Computed values

Ru (#194), substitutional Al-Ti pair (both on Ru sites), 96-atom host supercell by r2SCAN (remark: not checked against measurements; only an order of magnitude, with no vibrational entropy) -> common logarithm of the equilibrium pair formation constant at 100 °C (pairs over the product of unbound solutes, each normalised per host atom, at infinite dilution) 1.7, common logarithm of the equilibrium pair formation constant at 400 °C (pairs over the product of unbound solutes, each normalised per host atom, at infinite dilution) 1.4